GGA-PBE run on orthorhombic CsSr4Pt2Ag2(001) (Immm), alternative termination finished: specific surface energy = 0.14 J/m^2
r2SCAN+rVV10 run on ZnCN2 (I-42d), (110) surface finished: specific surface energy = 0.53 J/m^2